Q: What does DFT-HSE06 give for the (110) surface of Sc5SiS4 (space group I4/m) (5.8 Å film)?
A: The WF is 2.70 eV.

Task: estimate the HSE12s result for a (100) film of Rb2PBr5 (about 12 Å thick (on the ordered crystal's own axes)).
Answer: ionisation energy 6.31 eV

Q: What does DFT-r2SCAN give for a neutral Ir-on-Ti antisite in TiIrO4 (space group Pmn21) (48-atom cell, from the pure elements) (remark: doubtful)?
A: The formation energy is 7.07 eV.

Task: estimate the DFT-PBEsol result for Pd8 Pt1 Zn2(100) surface (space group C2/m, #12) (thickness t = 6.7 Å).
Answer: WF 4.76 eV

Q: What does DFT-HSE06 give for Ga6 Rh4 Sr1 (space group P-6m2, #187)?
A: The near-Fermi-level density of states (DOS, window half-width ≈ 0.4 eV) is 0.342 states/eV per atom.

Task: estimate the DFT-r2SCAN result for the (100) surface of Cr3Al4 (space group I4/mmm) (7.5 Å film) (remark: doubtful).
Answer: WF 4.01 eV

Task: estimate the optB88-vdW result for Cr1 Mn2 Ni1(110) surface (space group P4/mmm, #123) (thickness t = 8.2 Å) (remark: doubtful).
Answer: near-Fermi-level density of states (DOS, window half-width ≈ 0.2 eV) 0.724 states/eV per atom, DOS spin polarization near E_F -33.08 % and highest spin moment of any atom 3.065 μ_B

Task: estimate the DFT-PBEsol result for Al3 Ir1 Nb2(10-10) surface (space group P6_3/mmc, #194) (thickness t = 13.4 Å).
Answer: near-Fermi-level density of states (DOS, window half-width ≈ 0.2 eV) 0.487 states/eV per atom

Task: estimate the DFT-HSE06 result for Al3 Cu4 (space group R3m, #160).
Answer: computed energy gap 0.00 eV
Measurements on Al3 Cu4 (monoclinic) find a band gap of 0 eV (metallic, no gap).

Q: What does optPBE-vdW give for a substitutional selenium impurity at the bromine site in B1 Br2 O3 Rb1 Zn2 (space group R32, #155) (sublattice concentration 1/8) (remark: doubtful: it includes the strain energy of another functional's geometry)?
A: The ΔE_sub is 2.78 eV.

Task: estimate the sX-LDA result for Al1 As3 B1 Ga1(010) surface (space group Cm, #8) (thickness t = 9.4 Å).
Answer: computed energy gap 1.11 eV

Q: What does DFT-PBEsol give for the neutral selenium vacancy (site 1 of 2) in ordered CdS0.25Se0.75 (space group C2/m, #12) (32-atom supercell, elemental reference states) (remark: doubtful: it relaxed to a cell whose proportions differ from the given one's by over 8%)?
A: The formation energy is 1.51 eV.

Task: estimate the DFT-PBEsol result for Ca2 O8 Ru3(110) surface (space group C2/m, #12) (thickness t = 5.0 Å).
Answer: computed energy gap 0.00 eV

Task: estimate the DFT-HSE06 result for a substitutional sulfur impurity at the oxygen site in Ge1 O4 Zr1 (space group I4_1/amd, #141) (sublattice concentration 1/24).
Answer: computed widest band gap in the vicinity of the Fermi level 5.063 eV and computed occupied-unoccupied gap 5.063 eV

Task: estimate the DFT-r2SCAN result for Cd2 Mg1 Te3(110) surface (space group Cmc2_1, #36) (thickness t = 13.5 Å).
Answer: ionisation energy 5.80 eV

Q: What does BLYP give for Co1 Ir1 Ni2 Sc4(11-20) surface (space group R-3m, #166) (thickness t = 4.4 Å)?
A: The near-Fermi-level density of states (DOS, window half-width ≈ 0.2 eV) is 0.761 states/eV per atom.

Task: estimate the r²SCAN-L result for cubic perovskite BaMoO3 (space group Pm-3m).
Answer: near-Fermi-level density of states (DOS, window half-width ≈ 0.4 eV) 0.436 states/eV per atom

Q: What does optB88-vdW give for As4 Rh6 Sc1 (space group P-6m2, #187)?
A: The near-Fermi-level density of states (DOS, window half-width ≈ 0.4 eV) is 0.548 states/eV per atom.

Q: What does DFT-PBEsol give for Si4 Ta3 Ti2 (space group P2_1/c, #14)?
A: The volume is 15.4 A^3/atom.

Q: What does DFT (LDA) give for the neutral palladium vacancy in Pd2 Se3 (space group R-3c, #167) (30 atoms/cell)?
A: The near-Fermi-level density of states (DOS, window half-width ≈ 0.4 eV) is 0.524 states/eV per atom.

Q: What does r²SCAN+D4 give for a freestanding sheet of As (space group P-3m1, #164) (4-layer slab)?
A: The CBM depth below vacuum is 4.31 eV.

Q: What does DFT-PBEsol give for a substitutional phosphorus impurity at the nitrogen site (site 2 of 8) in Al4 Ga1 In3 N8 (space group P3m1, #156) (sublattice concentration 1/32)?
A: The ΔE_sub is 1.30 eV.

Q: What does DFT-PBEsol give for a neutral Ar interstitial in MgH4O2Br2 (space group C2/m) (27-atom cell, from the pure elements)?
A: The formation energy is 0.77 eV.

Q: What does PBEsol+DMFT give for Ge substituting for C in RbCrC2O6 (space group R-3) (1 in 8)?
A: The largest persistent d-electron local moment in the paramagnet is 2.964 μ_B and the max. d-shell μ_inst is 3.090 μ_B.

Task: estimate the DFT-r2SCAN result for Cl6 K1 Li1 Pd1 (space group P312, #149).
Answer: lattice constant a 6.326 Å and c 6.947 Å

Q: What does vdW-DF-cx give for Co1 Ni1 Pt2(11-20) surface (space group R-3m, #166) (thickness t = 6.7 Å) (remark: doubtful: it includes the strain energy of another functional's geometry)?
A: The E_surf is 2.72 J/m².

Q: What does DFT-r2SCAN give for C4 Nb1 Ta2 Ti1(100) surface (space group I-4m2, #119) (thickness t = 4.4 Å)?
A: The WF is 3.26 eV.

Q: What does DFT-r2SCAN give for Mo substituting for V in Cu3VS4 (space group I-42m) (1 in 4)?
A: The lattice constant a is 5.254 Å, the c is 10.35 Å, the mean dopant-site bond length (CN = 4) is 2.250 Å and the relative change in mean atomic volume is 0.743 %.

Task: estimate the DFT (LDA) result for Si substituting for Ga (next to 1 As and 3 Sb) in Ga2AsSb (space group Pmn21) (1 in 16) (remark: doubtful: it includes the strain energy of another functional's geometry).
Answer: ΔE_sub 1.27 eV

Task: estimate the DFT-HSE06 result for Cr2 Rh3 Zn1(110) surface (space group P4/mmm, #123) (thickness t = 8.5 Å).
Answer: near-Fermi-level density of states (DOS, window half-width ≈ 0.2 eV) 0.415 states/eV per atom, DOS spin polarization near E_F 48.01 % and highest spin moment of any atom 3.618 μ_B

Q: What does DFT-PBEsol give for ScNaNb2O7 (space group C2)?
A: The formation energy is -2.86 eV per atom.

Task: estimate the DFT-PBEsol result for a substitutional potassium impurity at the barium site in Ba1 Fe1 Ni1 P2 (space group Imm2, #44) (sublattice concentration 1/6).
Answer: near-Fermi-level density of states (DOS, window half-width ≈ 0.4 eV) 0.645 states/eV per atom, net spin magnetisation per cell 0.000 μ_B and highest spin moment of any atom 1.040 μ_B